Computed values

Q: What does PBE0-D3(BJ)//ωB97X-D3(BJ) give for the gas-phase dissociative ionization e⁻ + Htriaz → (CH3)2CHNN + NHiPr⁺ (rearranged) + 2 e⁻ (parent molecule: 1,3-diisopropyltriazene)?
A: The thermochemical onset at 0 K is 6.83 eV.

Q: What does r²SCAN-D4//ωB97X-D3(BJ) give for the gas-phase dissociative ionization e⁻ + GeCl2(NHMe2) → GeCl(NHMe2)⁺ + Cl + 2 e⁻ (remark: not checked against measurements)?
A: The thermochemical onset at 0 K is 10.32 eV.

Task: estimate the PBE0-D3(BJ)//ωB97X-D3(BJ) result for the gas-phase dissociative ionization e⁻ + InMe2I → InMeI + CH3⁺ + 2 e⁻ (remark: not checked against measurements).
Answer: thermochemical onset at 0 K 12.51 eV

Q: What does PBE0-D3(BJ)//ωB97X-D3(BJ) give for the dissociative (e,2e) ionization of gas-phase RuH(PF3) to PF3⁺ and neutral RuH (remark: not checked against measurements)?
A: The thermochemical onset at 0 K is 13.22 eV.